DFT results

diamond cubic Si (Fd-3m), interstitial Y, charge +3, atom: Y with 10 Si at 2.60 to 2.86 Å, part of the defect; r²SCAN ΔSCF (remark: such values missed their lab check, which had only other elements; one k-point can split like atoms by about 0.3 eV; less sure, as charge may have moved towards the hole); Y 3d core-level shift with respect to Y_Si in the -1 charge state 0.31 eV; final-state relaxation contribution to the Y 3d BE shift (reference: Y on the Si sublattice at charge -1) -0.12 eV
cubic yttria (Ia-3), aluminum–nitrogen complex (Al(Y)–N(O)), charge +3, on the Y site with 6 O at 2.25 to 2.33 Å, atom: Y with 5 O at 2.15 to 2.31 Å and 1 N at 2.65 Å, 2.4 Å from the defect; r²SCAN ΔSCF (remark: such values missed their lab check, which had only other elements); Y 3d binding energy shift with respect to the corresponding site in the pristine bulk 0.97 eV; Y 3d XPS chemical shift vs. the mean of all yttrium sites in the defect-free crystal 0.95 eV; initial-state contribution to the Y 3d core-level shift relative to the same site in the perfect crystal 1.01 eV; final-state contribution to the Y 3d core-level shift relative to the same site in the perfect crystal -0.04 eV